First-principles data

ferroelectric NaNO₂ (110) surface, 12.1 Å film; r2SCAN; mean nearest-neighbour distance: 1.548 Å; distance between the top and bottom atomic planes of the slab: 9.824 Å; shortest interatomic distance: 1.257 Å
ordered Ba₀.₂Sr₀.₈O in Immm, no. 71; PBE (remark: doubtful); conduction-band effective mass: 0.50 m_0
Zn5S3Se2 in I-4m2, Ga substituting for Zn (next to 4 S), 1 in 25; MACE-MPA-0 (machine-learned potential); substitution energy: 0.61 eV
Co1 Mn1 O6 Sn2 in R3, no. 146; PBE (remark: not the ground state); largest single-site spin moment (m_max): 3.945 μ_B
Ga2 In2 P1 Sb3 in R3m, no. 160; PBE (remark: doubtful: the cell and its end members may not have kept one structure); ΔE_mix vs. R3m InGaP₂ and R3m InGaSb₂: 77.39 meV/atom
Na6S5O in P31m; PBEsol (remark: doubtful); hole effective mass mh* harmonically averaged over directions: 2.134 m_0
Cl6 Cs2 Pd1 in Fm-3m, no. 225; r2SCAN; computed band gap Eg: 1.63 eV
Ni1 Pt1 (11-20) surface in P-6m2, no. 187, 8.0 Å film; PBEsol; specific surface energy: 2.28 J/m2